Simulation summary

- Ca2ZnO2Cl2 in I4/mmm: PBEsol (remark: doubtful) electron effective mass 0.76 electron masses
- Hf₃Se₅Te, 2D form: PBE ionization energy 5.3 eV